Simulation summary

crystal & case & functional & remark & shortest O_ads–Cu_surf bond distance [angstrom] & maximum change in O–H bond length upon adsorption [angstrom] & largest Δr(O–O) upon adsorption [angstrom] \\
\hline
H$_2$O$_2$ adsorbed on the bare (111) facet of Cu & coverage 1.14 per nm², intact & r²SCAN+rVV10 & at best metastable, as a reacted form is lower in r2SCAN+rVV10 & 2.17 & 0.017 & 0.009 \\